DFT results

1. trigonal ZrPbPtS6 (P3m1): r2SCAN+rVV10+SOC effective mass of electrons 0.58 m₀
2. monoclinic In3GaN2SbAs (Cm): SevenNet-0 (machine-learned potential) (remark: doubtful: it relaxed to a cell whose proportions differ from the given one's by over 8%) cell volume per atom 22 Å³/atom
3. hexagonal SrO (P6_3/mmc): r2SCAN meta-GGA bulk elastic modulus 75 GPa; vs experiment: SrO (rock salt, Fm-3m): bulk modulus 89.26 GPa (single crystal, 298 K, isothermal, ultrasonic pulse)
4. trigonal AgAsSe (P-3m1): PET-MAD-S 1.6 (machine-learned potential) cell volume per atom 26 Å³/atom
5. MgCdZn2O4 (Cmmm), +1.5% shear strain between [010] and [001]: N12 min. optical phonon freq. at Γ (imag. as negative) -47.80 cm⁻¹
6. rhombohedral AuAlSe2 (R-3m): RPA@r2SCAN formation energy per atom -0.7 eV per atom
7. rhombohedral LiZnAs (R-3m): DFT-LDA (remark: doubtful: it includes the strain energy of another functional's geometry) formation energy per atom -0.3 eV per atom
8. monoclinic Ga3SeS (P2/m): HSE06 hybrid DFT formation energy per atom -0.3 eV per atom
9. tetragonal In2Al2SbAs3 (P-4m2), uniaxial strain ∥ [001]: -1.5%: MACE-MPA-0 (machine-learned potential) min. optical phonon freq. at Γ (imag. as negative) 44.00 cm⁻¹
10. monoclinic TiHfTaGe6 (P2), at 3 GPa: HSE06 hybrid DFT electronic density of states near the Fermi level (within about 0.2 eV) 0.234 states/eV per atom
11. cubic Ba2FeTaO6 (Fm-3m): PBE0 (remark: not the ground state) calculated bandgap energy 3.6 eV
12. orthorhombic B3AlP3As (Amm2), at 3 GPa: HSE06 hybrid DFT cell volume per atom 14 Å³/atom
13. La2Cr2O3S2 (I4/mmm): LAK (remark: not the ground state) electronic density of states near the Fermi level (within about 0.2 eV) 0.204 states/eV per atom, spin polarization ratio near the Fermi energy 99.71 %, max. atomic spin moment ms 3.672 μB
14. rhombohedral FeNiF6 (R-3): GGA-PBEsol transverse wave speed cT in a polycrystalline solid 2.893 km/s, Debye characteristic temperature from elastic data 414.8 K
15. HfMoS2Te2 (P-3m1): optB88-vdW (remark: doubtful: it relaxed to a cell whose proportions differ from the given one's by over 8%) electronic density of states near the Fermi level (within about 0.2 eV) 0.528 states/eV per atom, max. atomic spin moment ms 0.000 μB
16. cubic YPd4Ag (F-43m): GGA-PBEsol (remark: without LO-TO splitting) highest optical phonon frequency at Γ 308 cm⁻¹
17. cubic Sr2AlAsO6 (Fm-3m), [111] axis strained by +2%, remaining dimensions unchanged: HSE06 hybrid DFT calculated bandgap energy 3.0 eV
18. orthorhombic HfNb3CN3 (Amm2): HISS calculated bandgap energy 0.0 eV
19. PtCoO2 delafossite, at 15 GPa: DFT-LDA electronic density of states near the Fermi level (within about 0.2 eV) 0.127 states/eV per atom
20. hexagonal CaZnOS (P6_3mc), uniaxial strain ∥ [11-20]: +1.5%: GGA-PBEsol E_strained − E_unstrained 1.174 meV per atom, uniaxial tensile stress (negative in compression) 1.477 GPa
21. tetragonal BaPb3O4 (I4mm): DD-RSH-CAM calculated bandgap energy 3.3 eV
22. tetragonal SrCdAg5 (I-4m2): HSE06 hybrid DFT formation energy per atom -0.2 eV per atom
23. CaPb2Br5Cl (Cm): GGA-PBEsol min. optical phonon freq. at Γ (imag. as negative) 27.69 cm⁻¹, average ε∞ 4.362, directionally averaged long-wavelength refractive index 2.088
24. MgAgInSn (P3m1): GGA-PBEsol cell volume per atom 24 Å³/atom
25. orthorhombic Pb3O4 (Pbam), ε_biax = +1.5% in the (100) plane: r2SCAN meta-GGA longest O bond length in the first coordination shell 2.552 Å, εzz (z normal to the (100) plane) -0.736 %
26. K2SnH6 (Fm-3m): HSE06 hybrid DFT cell volume per atom 16 Å³/atom
27. tetragonal SrMn2Bi2 (I4/mmm), at 0.5 GPa: SevenNet-l3i5 (machine-learned potential) (remark: doubtful: it relaxed to a cell whose proportions differ from the given one's by over 8%; without LO-TO splitting) highest optical phonon frequency at Γ 117 cm⁻¹
28. RhAsSe (P213): r2SCAN+D3(BJ)-ATM calculated bandgap energy 1.1 eV
29. rhombohedral BeZn4S4Te (R3m): r2SCAN meta-GGA min. optical phonon freq. at Γ (imag. as negative) 39.01 cm⁻¹
30. V7Rh (Im-3m): r2SCAN meta-GGA cell volume per atom 13 Å³/atom
31. monoclinic Rb2ThPbSeS3 (Pm): SevenNet-0 (machine-learned potential) bulk elastic modulus 31 GPa
32. CaF2-type PtAl2: TPSS (remark: doubtful) electronic density of states near the Fermi level (within about 0.4 eV) 0.338 states/eV per atom